crystal  symmetry  system  method  remark  result  observed
Bi2Ga2As3Br3  -  sheet  vdW-DF-cx  doubtful  electron affinity 4.96 eV  -
Pb4S2SeTe  P3m1, trigonal  -  PBEsol  -  density 6.399 g/cm³; mean distance to the nearest neighbour 2.852 Å; lattice constant a 5.095 Å; lattice constant c 12.69 Å; mean distance from the Pb site to its 4 nearest neighbours 2.943 Å  -
RuCoPtIr  P4mm  -  SevenNet-0 (machine-learned potential)  -  volume 14.2 Å³/atom  -
Ge2N2O  Cmc2_1, orthorhombic  +1% biaxial strain parallel to (100)  PBE  doubtful  hole mass (harmonic mean over directions) 1.436 m_e  -
rock-salt hafnium(III) nitride  -  -  PW91+SOC  -  density of states within about 0.2 eV of the Fermi level 0.310 states/eV per atom; mean Fermi velocity 10.47 10⁵ m/s  -
KCuH3  I4/mcm  -  PBEsol  doubtful: the cells may differ in a second way, such as a distortion that only some of them made, so their differences needn't come from the stated change; without LO-TO splitting  highest zone-center phonon 1491 cm-1  -
LaNi2  Fd-3m, cubic  fixed ZrNi2 cell  LDA  -  density of states within about 0.2 eV of the Fermi level 0.599 states/eV per atom; largest spin moment on one atom 0.000 μB  -
BiInSe3  -  free-standing 2D crystal, under an in-plane biaxial strain of -1.6%  PBE  without LO-TO splitting  highest zone-center phonon 195 cm-1  -
AuAg3In4  P3m1, trigonal  +2.4% uniaxial strain parallel to [0001]  CHGNet 0.3.0 (machine-learned potential)  -  volume 22.4 Å³/atom  -
vacancy-ordered double perovskite cesium hexaiodotellurate(IV)  -  -1% uniaxial strain parallel to [111]  PBEsol  -  mean electronic relative permittivity 6.002; long-wavelength refractive index (mean over directions) 2.450  -
hcp aluminium  -  hcp (A3) input geometry  PBEsol  -  bulk modulus 79 GPa  Al (fcc, Fm-3m): bulk modulus = 76 GPa
δ-Ni2Al3  -  -  PBE  -  volume 13.9 Å³/atom  -